Formula & Functional & Remark & Distance to the nearest Co atom (at the easiest hop's saddle) [Å] & Height above the clean surface's outermost atom (at the easiest hop's saddle) [Å] & Bader charge (at the easiest hop's saddle) [e] & Magnitude of its Hirshfeld spin moment (at the easiest hop's saddle) [μB] \\
\hline
isolated Co adatom on Co(0001) with 0.25 ML of Si substituted into the surface layer & RPBE & the added element's arrangement is assumed & 2.22 & 1.69 & 0.09 & 2.14 \\